1. K₂PbSnAs₂ (#156), (112̄0) slab, 10.5 Å thin film: HISS+SOC calculated min. direct gap 0.929 eV
2. In2PBi (I-42d), (110) surface, 8.9 Å film: HSE06 hybrid DFT calculated min. direct gap 1.205 eV
3. In5P4Sb, (010) film, about 11 Å thick ({110} on the underlying cubic axes), with As for the outermost P: DFT-LDA calculated min. direct gap 0.357 eV
4. Sr2AuSb (Fm-3m), (110) surface, 11.0 Å film: HISS+SOC calculated min. direct gap 0.917 eV
5. Ag2AlBO4 (I-4), (100) surface, 7.2 Å film: r²SCAN+rVV10 calculated min. direct gap 1.823 eV
6. CsRbHCl (#160): DFT-LDA calculated min. direct gap 3.155 eV
7. Pb3Sn2Se2Te3 (C2/m), (100) surface, 12.8 Å film: DFT (PBEsol) calculated min. direct gap 0.251 eV
8. Zn₅S₂SeTe₂ (#8), (010) slab, 6.0 Å thin film: DFT-LDA calculated min. direct gap 2.182 eV
9. Sr₃Ga₂O₆ (#139), (101) slab, 7.6 Å thin film: vdW-DF2 calculated min. direct gap 1.964 eV
10. cobalt phosphosulfide (#14), (110) slab, 11.3 Å thin film: HISS calculated min. direct gap 0.842 eV
11. ZnInNO (#29), (100) slab, 14.7 Å thin film: HSE06 hybrid DFT calculated min. direct gap 1.438 eV
12. BaAuBiSe₃ (#11), (010) slab, 4.2 Å thin film: HSE06 hybrid DFT (remark: doubtful: the cells may differ in a second way, such as a distortion that only some of them made, so their differences needn't come from the stated change) calculated min. direct gap 2.186 eV
13. CsAu2P (Cmcm), (010) surface, 14.4 Å film: HSE12s calculated min. direct gap 1.634 eV
14. ZnIn₄P₄S (#160), (112̄0) slab, 6.2 Å thin film: r2SCAN meta-GGA calculated min. direct gap 1.007 eV
15. Ga₂Al₃As₃Sb₂ (#119), (100) slab, 4.2 Å thin film: HSE06 hybrid DFT calculated min. direct gap 1.813 eV
16. Hf₂ZrTiSe₈ (#3), 2D form, layer count 1: HSE06+D3 calculated min. direct gap 0.936 eV